Computed values

Cs₂ZnClI₃ [Immm] by PBEsol → direction-averaged hole mass mh (harmonic mean) 3.829 m_e, Hill shear modulus 4.74 GPa, E_VRH 12.80 GPa, polycrystalline Poisson's ratio ν (Hill average) 0.351, longitudinal sound speed in the polycrystalline material 2.135 km s⁻¹
La₂GeCl₂ [R3̄m] by rev-vdW-DF2 (remark: doubtful) → direction-averaged hole mass mh (harmonic mean) 0.823 m_e
Ag2BiSbS2Cl4 [Amm2] by r²SCAN → direction-averaged hole mass mh (harmonic mean) 0.965 m_e
Cd₃Zn₅S₄Se₄ [P3m1], under an applied pressure of 4 GPa by r²SCAN → direction-averaged hole mass mh (harmonic mean) 0.441 m_e